{"formula": "V4W5Mo3O34", "sg": "P1", "xc": "r2SCAN+rVV10", "density [g/cm3]": 5.62, "energy above the lowest-energy combination of other phases [meV atom⁻¹]": 39, "cohesive energy [eV/atom]": 6.12}
{"formula": "Ba3NTe", "sg": "P6_3/mmc", "case": "(11-20) surface", "xc": "r²SCAN", "surface energy γ [J m-2]": 0.12}